DFT (PBEsol) gives ordered Ga<sub>0.5</sub>Al<sub>0.5</sub>As [R3m] (-0.8% (0001) biaxial strain) a volume of 22.5 Å³ per atom.

MACE-MPA-0 (machine-learned potential) gives TiNbRu<sub>4</sub> [F-43m] (remark: without LO-TO splitting) a highest zone-center phonon of 313 cm⁻¹.